Computed values

r2SCAN+rVV10 gives the etch step (*CH2)2(*O)SiF + HF(g) + H2O(g) → (*CH2)2SiF2 + *OH + H2O(g) (HF breaking the Si-O back bond, with H2O as the proton's relay; CH2 in place of two of the site's O neighbours) on α-cristobalite SiO2(101) slab terminated by 4.9 single Si–OH groups per nm² of surface (lateral cell size: 1.63 nm²) (remark: the saddle covers only a later part of the step; charges from the smooth valence density) a Bader charge of the reacting Si atom at the transition state of 3.06 e and a Bader charge of the reacting F atom at the transition state of -0.86 e.